Calculated properties

Q: What does LDA give for the (11-20) surface of ScAlN2 (space group R3m) (6.5 Å film)?
A: The mean distance to the closest neighbouring atom is 1.880 Å, the slab thickness d between the centres of the outermost atoms is 5.085 Å and the minimum atomic pair distance r_min is 1.806 Å.

Task: estimate the SCAN result for a freestanding sheet of GeBiSbTe4 (space group No. 160) (2 layers) (remark: doubtful).
Answer: electron work function 4.39 eV

Task: estimate the PET-MAD-S 1.6 (machine-learned potential) result for the barium calcium gallium phosphide BaCaGa4P4 (space group No. 164).
Answer: ΔEf -0.78 eV/atom

Task: estimate the HSE03 result for trigonal Mg3Bi2(11-20) surface (4.7 Å film).
Answer: electron affinity (EA) 3.44 eV

Q: What does LDA give for YScIn2N4 (space group R3m) (remark: doubtful: it includes the strain energy of another functional's geometry)?
A: The ΔEf is -1.13 eV/atom.

Task: estimate the PBE result for a freestanding sheet of Sn2GeSb6Te12.
Answer: electron affinity (EA) 4.29 eV

Task: estimate the revTPSS result for In incorporated on the Si sublattice in ZrSiC2 (space group No. 160) (1 in 7).
Answer: calculated maximum bandgap in the neighbourhood of the Fermi energy 1.060 eV and calculated HOMO-LUMO gap 0.000 eV

Task: estimate the r²SCAN result for intermetallic Hf8Zr4AlGa3 (space group No. 42).
Answer: average distance d_avg from Ga to the 12 nearest atoms 3.072 Å

Task: estimate the LDA result for a neutral vacancy on the O sublattice (site 1 of 2) in MgC4H4O4 (space group No. 5) (26-atom cell, from the pure elements) (remark: doubtful: it includes the strain energy of another functional's geometry).
Answer: E_form 5.31 eV

Q: What does EAM (force field) give for intermetallic AgAl4(10-11) surface (space group No. 166) (7.5 Å film)?
A: The E_surf is 1.06 J m-2.

Q: What does PBE give for a neutral vacancy on the W sublattice (next to 6 Se) in W2SSe3 (space group No. 164) (36-atom cell) (remark: doubtful)?
A: The net μ_spin per cell is 0.249 μ_B and the max. atomic spin moment ms is 0.046 μ_B.

Q: What does PET-MAD-S 1.6 (machine-learned potential) give for a (1 0 0) slab of iron nickel boride FeNiB2 (space group No. 31) (9.2 Å film)?
A: The E_surf is 3.08 J m-2.

Task: estimate the PBE result for a freestanding sheet of B4P3N.
Answer: mean distance to the closest neighbouring atom 1.650 Å, vertical distance between the top and bottom atoms 0.000 Å, lattice parameter a 6.098 Å, average distance d_avg from N to the 3 nearest atoms 1.525 Å and average distance d_avg from P to the 3 nearest atoms 1.847 Å

Task: estimate the PET-OMat-S (machine-learned potential) result for GeSi2C2Sn (space group Imm2).
Answer: ΔEf 0.23 eV/atom

Task: estimate the PBE result for intermetallic WMo (space group No. 65).
Answer: electronic DOS in a window of about ±0.4 eV centered on the Fermi energy 0.570 states/eV per atom

Q: What does PBE give for the silver iron arsenide AgFeAs (space group No. 129) (remark: doubtful: it includes the strain energy of another functional's geometry)?
A: The ΔEf is 0.01 eV/atom.